{"formula": "Si0.5Ge0.5(100), with OH on each dimer's Si and H on its Ge, on alternate sides of the row", "case": "S atom (in F4S, which has no bond to the surface; bonded to 4 F) of reacted SF6 (split into F4S (with no bond to the surface) and 2 × F (on Si)), coverage 0.82 per nm²", "xc": "r²SCAN ΔSCF on r²SCAN+rVV10 geometries", "remark": "not checked against measurements; one random arrangement of the alloy; other products may be lower; less sure, as electrons probably drifted into a level that the hole pulls down; a charge-transfer final state, so the main line may lie higher", "S 2p3/2 core-level shift with respect to S bound to 6 F atoms in gaseous SF₆ [eV]": -6.57, "S 2p3/2 core-level shift minus its initial-state part, relative to S bonded to 6 F in gas-phase SF₆ [eV]": -3.07}
{"formula": "uncovered (0001) face of cobalt", "case": "S atom (bonded to 3 Co of the surface) of reacted COS (split into CO (on Co) and S (on Co)), coverage 1.19 per nm²", "xc": "RPBE ΔSCF on r²SCAN+rVV10 geometries", "remark": "not checked against measurements; other products may be lower", "ΔBE(S 2p3/2) vs. S bonded to C in COS(g) (adsorbate-free surface work function Φ added) [eV]": -4.77}
{"formula": "hydroxylated m-HfO₂(-111) slab with 2.3 singly coordinated and 2.3 bridge-bonded OH groups per nm² of surface", "case": "S atom (in COS; bonded to C, and to Hf of the surface) of reacted COS (turned into CHO2S (with OH from the slab, on Hf)), coverage 0.76 per nm²", "xc": "r²SCAN ΔSCF on r²SCAN+rVV10 geometries", "remark": "not checked against measurements; other products may be lower", "chemical shift ΔE_b of the sulfur 2p3/2 binding energy relative to sulfur bonded to carbon in COS vapour [eV]": -3.29, "initial-state term of ΔE_B(S 2p3/2) relative to S attached to C in COS gas [eV]": -1.18, "screening contribution to the S 2p3/2 binding energy shift with respect to S bound to C in gaseous COS [eV]": -2.11}
{"formula": "pristine InP(110)", "case": "S atom (in F3S, which has no bond to the surface; bonded to 3 F) of reacted SF6 (split into F3S (with no bond to the surface), 2 × F (on In) and F (on P)), coverage 0.68 per nm²", "xc": "r²SCAN ΔSCF on r²SCAN+rVV10 geometries", "remark": "not checked against measurements; other products may be lower; less sure, as electrons probably drifted into a level that the hole pulls down; a charge-transfer final state, so the main line may lie higher", "S 2p3/2 core-level shift with respect to S bound to 6 F atoms in gaseous SF₆ [eV]": -5.52, "S 2p3/2 core-level shift minus its initial-state part, relative to S bonded to 6 F in gas-phase SF₆ [eV]": -2.73}
{"formula": "clean (101)-oriented anatase-type TiO₂ surface", "case": "S atom (bonded to 2 C, and to Ti of the surface) of intact adsorbed thiophene, coverage 0.86 per nm²", "xc": "HSE06 ΔSCF on r²SCAN+rVV10 geometries", "remark": "not checked against measurements", "core-level S 2p3/2 binding-energy shift (relative to S bonded to 2 C in gaseous thiophene) [eV]": -0.31}
{"formula": "(101) face of alpha-cristobalite SiO₂ with 2.4 O-bound trimethylsilyl groups and 2.4 OH groups per square nanometre", "case": "S atom (in Cl2OS; bonded to O and 2 Cl, and to C of the surface) of reacted SOCl2 (turned into CH3Cl2OS (with CH3 from the slab, on Si)), coverage 0.61 per nm²", "xc": "PBEsol ΔSCF on r²SCAN+rVV10 geometries", "remark": "not checked against measurements; one of several forms of this termination; other products may be lower; less sure, as electrons probably drifted into a level that the hole pulls down", "ΔE_b(S 2p3/2) relative to the S site with bonds to O and 2 Cl in an isolated SOCl₂ molecule [eV]": -2.68}